{"compound": "initially bare Si(100), with buckled dimers (p(2×2)), after adding 10.2 Cl per nm²", "system": "one impact of a neutral 35 eV Ar atom, incident along the normal, aimed at a point 0.1 Å from the highest Si atom, on a line that passes 1.85 Å from Cl 1.0 Å above the top and 0.10 Å from Si at the top, slab at 0 K, depths below the host's highest atom, negative above it", "method": "r²SCAN molecular dynamics", "remark": "one trajectory, not a mean", "distance from the projectile to its nearest atom (at 43.4 fs) [Å]": 2.36, "distance from the projectile to its nearest atom (at 75.1 fs) [Å]": 2.76, "distance from the projectile to its nearest atom (at 102.1 fs) [Å]": 3.34, "distance from the projectile to its nearest atom (at 129.1 fs) [Å]": 4.02}